We ran DFT (PBEsol) on tungsten replacing chromium in CrRu₃ (P6̄m2, No. 187) (1 in 9) and found that its energy of substitution is -0.04 eV.
We ran HSE06 hybrid DFT on lead replacing aluminum in GaAlNP (P4̄m2, No. 115) (1 in 8) and found that its electronic density of states near the Fermi level (within about 0.4 eV) is 0.053 states/eV per atom.
We ran optB88-vdW on YPd₂Zn₄ (100) (P4₂/mnm, No. 136) (3.7 Å film) (remark: doubtful: it includes the strain energy of another functional's geometry) and found that its surface energy γ is 1.33 J m⁻².
When a free-standing 2D crystal of zinc indium sulfide is calculated with r2SCAN meta-GGA, the cell length a is 3.885 Å and the thickness excluding van der Waals radii is 9.491 Å.
We ran vdW-DF2 on iridium replacing cobalt (site 1 of 2) in barium cobaltite (R3̄m, No. 166) (1 in 6) and found that its electronic density of states near the Fermi level (within about 0.4 eV) is 0.579 states/eV per atom, its DOS spin polarization near EF is -52.94 %, its total magnetization of the cell is 10 μB and its largest atomic spin magnetic moment is 2.341 μB.
We ran HSE06 hybrid DFT on W₂TiMoSi₄ (Pmm2, No. 25) and found that its electronic density of states near the Fermi level (within about 0.4 eV) is 0.352 states/eV per atom.
We ran PET-OMat-S+D3(BJ) (machine-learned potential) on HfZr₂S₃Se₃ (Cm, No. 8) (remark: without LO-TO splitting) and found that its highest-frequency Γ mode without LO–TO splitting is 313 cm-1.
When As substituting for S (site 2 of 3) in Mg2Cd3S3Se2 (Imm2) (1 in 9) is calculated with DFT-LDA, the total magnetization of the cell is 0.999 μB and the largest atomic spin magnetic moment is 0.601 μB.
We ran r2SCAN meta-GGA on Y substituting for Eu in EuPt4In (F-43m) (1 in 4) and found that its electronic density of states near the Fermi level (within about 0.4 eV) is 1.149 states/eV per atom, its DOS spin polarization near EF is 67.05 %, its total magnetization of the cell is 19.93 μB and its largest atomic spin magnetic moment is 6.378 μB.
We ran r2SCANh on B₄AsP₃ (P4̄3m, No. 215) and found that its theoretical VBM–CBM gap is 1.90 eV.
We ran vdW-DF-cx on the (100) surface of Nb2Se (C2/m) (6.9 Å film) and found that its theoretical VBM–CBM gap is 0.00 eV.
We ran HISS on a neutral Ti vacancy (site 2 of 2) in Zr2Ti3C5 (R-3m) (40-atom cell) and found that its electronic density of states near the Fermi level (within about 0.4 eV) is 0.179 states/eV per atom.
We ran r2SCAN meta-GGA on Ga substituting for Sn in Au3SnSb2 (I4/mmm) (1 in 5) and found that its cell length a is 3.997 Å, its cell length c is 17.27 Å, its ⟨dNN⟩ (dopant site, 6-fold coordination) is 2.770 Å and its relative variation of the volume per atom is -0.939 %.
When a film with its surfaces parallel to the (010) planes of IrRhAl₄ (about 7 Å thick (on the ordered crystal's own axes), with Co for the outermost Al) is calculated with DFT-LDA, the electronic density of states near the Fermi level (within about 0.2 eV) is 1.158 states/eV per atom and the largest atomic spin magnetic moment is 1.638 μB.
We ran HSE06 hybrid DFT on the (11-20) surface of SrHOBr (P63mc) (8.3 Å film) and found that its theoretical min. direct gap is 5.455 eV.
We ran DFT (PBEsol) on W₈Ru (I4/mmm, No. 139) (remark: without LO-TO splitting) and found that its highest-frequency Γ mode without LO–TO splitting is 199 cm-1.
When Li₄SrBi₂ (112̄0) (R3̄m, No. 166) (9.5 Å film) is calculated with DFT (PBEsol), the theoretical min. direct gap is 0.727 eV.
When the (100) surface of PdTe5 (P2/m) (20.3 Å film) is calculated with r2SCAN meta-GGA, the nearest-neighbor distance averaged over all atoms is 2.762 Å, the height difference between the highest and lowest nuclei in the film is 18.87 Å and the minimum interatomic distance is 2.657 Å.
We ran r2SCAN meta-GGA on Fe12Ga2SiGe (I4/mmm) and found that its magnetization M is 1.71 μ_B/atom.
When HfTiTe4 (P2/m) is calculated with rVV10 (remark: without LO-TO splitting), the highest-frequency Γ mode without LO–TO splitting is 224 cm-1.
When a neutral Tl vacancy (site 2 of 2) in Tl2BiAsTe4 (P2/m) (32-atom cell) is calculated with r2SCAN meta-GGA, the average outward displacement of the defect's nearest neighbors is -0.056 Å and the maximum host-atom displacement is 0.183 Å.
We ran GAM on calcium replacing magnesium in MgMoRh₂ (P4/mmm, No. 123) (1 in 8) and found that its energy of substitution is 1.37 eV.
When RhPd₃ (100) (I4/mmm, No. 139) (7.7 Å film) is calculated with DFT-LDA (remark: doubtful: it includes the strain energy of another functional's geometry), the surface energy γ is 2.40 J m⁻².
When tin replacing vanadium in wakefieldite (yttrium orthovanadate) (1 in 6) is calculated with OFR2, the total magnetization of the cell is 1 μB and the largest atomic spin magnetic moment is 0.119 μB.